LiY2FeO6 (R-3)
functional: r²SCAN+U shifted to the HSE06 gap
calculated optical absorption onset relative to E_g: 0.12 eV
direct absorption onset at α = 10 μm⁻¹: 2.95 eV
direct optical absorption coefficient α at λ = 589 nm: 0.00 per μm
ideal solar cell efficiency η (thickness L = 0.5 μm, direct absorption): 8.4 %

RbPdPuS3 (P2_1/m)
functional: hybrid DFT (HSE06)
calculated E_gap: 0.00 eV

Ti2ZnN (Cmcm)
functional: DFT (r2SCAN)
real part of the dielectric function at 633 nm: 2.5
imaginary relative permittivity (2nk) at 633 nm: 20

KAc2Cl7 (R-3m)
functional: r²SCAN+rVV10
average Bader volume of K: 21.2 Å3
average Bader volume of Ac: 23.8 Å3
average Bader volume of Cl: 32.8 Å3

K4CaMn3F12 (Im-3m)
functional: r²SCAN+U
ΔH_f: -3.20 eV per atom

ZrCoP (P6_3/mmc)
functional: DFT (r2SCAN)
Fermi-level DOS projected onto Zr 4d orbitals (per eV per Zr atom): 0.54
Fermi-level DOS projected onto Co 3d orbitals (per eV per Co atom): 1.04
Fermi-level DOS projected onto P 3p orbitals (per eV per P atom): 0.19

C12H12N2O2S (P-1)
functional: hybrid DFT (HSE06)
calculated smallest valence-to-conduction band separation at the same k-point: 2.89 eV
calculated band gap including spin-orbit coupling: 2.74 eV

VBSe3 (R-3)
functional: r²SCAN+rVV10
unsigned quadrupole coupling constant (QCC) of B: 1.19 MHz
highest B NQR frequency: 0.593 MHz
main component V_zz of the EFG tensor at Se: 8.88 ×10²¹ V/m²
selenium electric field gradient (EFG) asymmetry parameter: 0.69